The neutral selenium vacancy (V_Se) (next to 1 Hf and 2 Zr) in a sheet of Hf2ZrS4Se2 (calculated in a cell of 27 atoms) was studied in PBEsol+SOC (remark: doubtful: the moment doesn't fit the electron count, so bands are partly filled on this k-mesh), where its net μ_spin per cell equals 1.5 μ_B, its maximum local spin moment equals 0.296 μ_B and its maximum absolute local orbital moment equals 0.011 μ_B. Within PBEsol, germanium on the niobium site (Ge_Nb) in ferroelectric LiNbO3 [R3c] (1 out of 8) is found to have a net μ_spin per cell of 1 μ_B and a maximum local spin moment of 0.185 μ_B. The neutral indium vacancy (V_In) (site 3 of 5) in monoclinic In5GaAl2As8 [Pm] (calculated in a cell of 32 atoms) was studied in r2SCAN+D4 (remark: doubtful: the moment doesn't fit the electron count, so bands are partly filled on this k-mesh), where its net μ_spin per cell equals 1.889 μ_B and its maximum local spin moment equals 0.377 μ_B. Magnesium on the copper site (Mg_Cu) in monoclinic Cu2CrGaO4 [C2/m] (1 out of 8) was studied in PBEsol (remark: doubtful: the moment doesn't fit the electron count, so bands are partly filled on this k-mesh), where its net μ_spin per cell equals 0.882 μ_B and its maximum local spin moment equals 2.463 μ_B. Lead on the sodium site (Pb_Na) (site 1 of 2) in rhombohedral Na2TlSbI6 [R3] (1 out of 8) was studied in r2SCAN, where its net μ_spin per cell equals 1 μ_B and its maximum local spin moment equals 0.154 μ_B. A neutral Al vacancy (site 3 of 4) in ScGaAl4N6 [P3m1] (36-atom cell) was studied in TASK, where its net μ_spin per cell equals 2.987 μ_B and its maximum local spin moment equals 0.624 μ_B. A neutral As vacancy (site 5 of 5) in In8P3As5 [R3m] (48-atom cell) was studied in r2SCAN (remark: doubtful), where its net μ_spin per cell equals 0.333 μ_B and its maximum local spin moment equals 0.045 μ_B. Within PBEsol, the neutral zirconium vacancy (V_Zr) (site 2 of 2) in orthorhombic Zr2TiGeO8 [Cmm2] (calculated in a cell of 24 atoms) is found to have a net μ_spin per cell of 4 μ_B and a maximum local spin moment of 0.827 μ_B. Within BEEF-vdW, lead on the tantalum site (Pb_Ta) in hexagonal Ba4Ta2O9 [P63/m] (1 out of 4) is found to have a net μ_spin per cell of 1 μ_B and a maximum local spin moment of 0.133 μ_B. Within LDA, chlorine on the sulfur site (Cl_S) in orthorhombic NaCNS [Pnma] (1 out of 8) is found to have a net μ_spin per cell of 1 μ_B and a maximum local spin moment of 0.429 μ_B. Within PBEsol, ruthenium on the niobium site (Ru_Nb) in orthorhombic BaNb2O6 [Pbam] (1 out of 8) is found to have a net μ_spin per cell of 3 μ_B and a maximum local spin moment of 1.520 μ_B. Within PBEsol, the neutral boron vacancy (V_B) (4-fold site) in rhombohedral K3B6O10Cl [R3m] (calculated in a cell of 60 atoms) is found to have a net μ_spin per cell of 3 μ_B and a maximum local spin moment of 0.438 μ_B. Within PBEsol+U, the neutral oxygen vacancy (Vac_O) (site 1 of 5) in monoclinic Ca2VMnO7 [Cm] (calculated in a cell of 33 atoms) is found to have a net μ_spin per cell of 8 μ_B and a maximum local spin moment of 2.870 μ_B. Within r2SCAN, the neutral indium vacancy (V_In) (site 1 of 3) in monoclinic In3Ga5N8 [Pm] (calculated in a cell of 32 atoms) is found to have a net μ_spin per cell of 3 μ_B and a maximum local spin moment of 0.673 μ_B. Sodium on the tantalum site (Na_Ta) (site 1 of 2) in hexagonal SrTa4O11 [P6322] (1 out of 8) was studied in BLYP, where its net μ_spin per cell equals 4 μ_B and its maximum local spin moment equals 0.486 μ_B. Within r2SCAN, a neutral O interstitial in NaTi2Cl6 [P-31m] (27-atom cell) is found to have a net μ_spin per cell of 7 μ_B. Within PBEsol, the neutral silver vacancy (V_Ag) in triclinic AgGaBr2I2 [P1] (calculated in a cell of 30 atoms) (remark: doubtful) is found to have a net μ_spin per cell of 0.195 μ_B and a maximum local spin moment of 0.017 μ_B. Within r2SCAN, lithium on the platinum site (Li_Pt) in MgAgAs-type TiPtGe (1 out of 8) is found to have a net μ_spin per cell of 1 μ_B and a maximum local spin moment of 0.135 μ_B. Within HSE06, Ge substituting for In (site 2 of 2) in In2GaAl3P6 [Pm] (1 in 4) (remark: doubtful) is found to have a net μ_spin per cell of 0.000 μ_B and a maximum local spin moment of 0.000 μ_B. Within PBEsol+SOC, gold on the gallium site (Au_Ga) in wurtzite GaN (x_Au = 5.56%) is found to have a net μ_spin per cell of 1.928 μ_B, a maximum local spin moment of 0.519 μ_B and a maximum absolute local orbital moment of 0.139 μ_B. Gallium on the germanium site (Ga_Ge) (3-fold site) in rhombohedral ZrGe2N4 [R3m] (1 out of 8) was studied in r2SCAN, where its net μ_spin per cell equals 0.993 μ_B and its maximum local spin moment equals 0.070 μ_B. Within SCAN+rVV10, antimony on the tellurium site (Sb_Te) (site 3 of 8) in trigonal W2MoVTe8 [P3m1] (1 out of 24) is found to have a net μ_spin per cell of 4 μ_B and a maximum local spin moment of 1.446 μ_B. Within PBEsol, lutetium on the barium site (Lu_Ba) (12-fold site) in trigonal Ba3SrNb2O9 [P-3m1] (1 out of 9) (remark: doubtful: the moment doesn't fit the electron count, so bands are partly filled on this k-mesh) is found to have a net μ_spin per cell of 0.782 μ_B and a maximum local spin moment of 0.059 μ_B. Within WC, fluorine on the carbon site (F_C) (site 1 of 8) in 24R-SiC [R3m] (x_F = 4.17%) (remark: doubtful) is found to have a net μ_spin per cell of 0.146 μ_B and a maximum local spin moment of 0.028 μ_B.